DFT results

crystal	system	functional	remark	Si–Si distance between the attacked center and the leaving atom [Å]	distance between the attacked Si and the O of the molecule [Å]	interatomic distance between the reacting molecule's O and the migrating H [Å]	Si···H distance (leaving atom to transferred atom) [Å]
a-SiOₓ (x = 1.5, Si44O66 model)	reaction Si-Si + H2O → Si-OH + H-Si of one molecule with one Si-Si bond, at one 2.33 Å bond picked as typical, with the attacked Si bonded to 3 O and 1 Si, and the leaving Si to 1 O and 3 Si at angles of 104°, 108° and 114° to the bond, in the product	r²SCAN+rVV10	the glass is a bond-switching model	3.79	1.61	4.07	1.51